rutile GeO2 (P42/mnm) with Nb/(Nb+Ge) = 2.08% (7.5×10²⁰ cm⁻³), neutral dopants in a periodic supercell, undoped r2SCAN lattice parameters, without SOC | LAK on r2SCAN geometries (remark: not checked against measurements) | theoretical mean energy of the majority-spin in-gap impurity band above the valence band maximum 2.36 eV | theoretical offset from the valence band maximum to the bottom of the majority-spin in-gap dopant band 2.36 eV | theoretical top of the majority-spin in-gap impurity band relative to the VBM 2.37 eV | occupied fraction of the impurity-derived majority-spin gap states 100 % | proportion of the impurity-induced majority-spin gap states residing on niobium 81 % | weight on the first coordination shell of Nb of the majority-spin impurity band (IB) within the bandgap 4 %
gas-phase ligand exchange Ir(Me-amd)(CO)2 + AlH3 → IrH(CO)2 + AlH2(Me-amd), Me-amd: N,N'-dimethylacetamidinate | transition-state theory with Eckart tunneling on r2SCAN-D4//ωB97X-D3(BJ) (remark: not checked against measurements; in ωB97M-V at 300 °C it's limited by collisions, so only an upper bound; one step's saddle wasn't found in DFT; part of the path wasn't followed, so the barrier may be higher; overstated, as the saddle lies below the reactants; the pair may be trapped as a complex) | log10 of the high-pressure-limit rate constant (cm³ molecule⁻¹ s⁻¹) at 100 °C -9.4 | log10 of the high-pressure-limit rate constant (cm³ molecule⁻¹ s⁻¹) at 200 °C -9.3 | log10 of the high-pressure-limit rate constant (cm³ molecule⁻¹ s⁻¹) at 300 °C -9.3 | log10 of the high-pressure-limit rate constant (cm³ molecule⁻¹ s⁻¹) at 400 °C -9.2